First-principles data

Q: What does r2SCAN give for V2CoRh9 (P4/mmm, tetragonal)?
A: The N(EF) is 0.72 per eV per atom.

Task: estimate the r2SCAN result for Y4CuS3 (Cmmm, orthorhombic).
Answer: single-crystal elastic constant C44 30.7 GPa, single-crystal elastic constant C55 73.9 GPa and single-crystal elastic constant C66 32.3 GPa

Task: estimate the r2SCAN result for Zr2TiPd4As4 (Pm, monoclinic).
Answer: nearest-neighbour Pd–As distance 2.49 Å, nearest-neighbour Ti–As distance 2.54 Å and nearest-neighbour Zr–As distance 2.75 Å

Task: estimate the r2SCAN+U+rVV10 shifted to the HSE06 gap result for Ag3VCl7 (Cm, monoclinic).
Answer: RI (long-wavelength limit) 2.37, optical permittivity ε_opt 5.64, refractive index at 589 nm 1.84, Δn (long-wavelength limit) 0.154, refractive-index anisotropy at 589 nm 0.248 and photon energy at which the direct absorption coefficient reaches 1 μm⁻¹ 1.47 eV